First-principles data

Crystal  Space group  Theory  Formation energy per atom [eV/atom]
SrNiO3 (strontium nickelate)  #186  PBE  -1.67